Crystal; Space group; System; Functional; ω_p,intra [eV]
In2SnTa2O6; R-3; -; r2SCAN+rVV10, from the optical spectrum; 2.55
LiCuSi; Pnma, No. 62; wavelength: 532, thickness: 10; PBEsol, from the optical spectrum; 5.15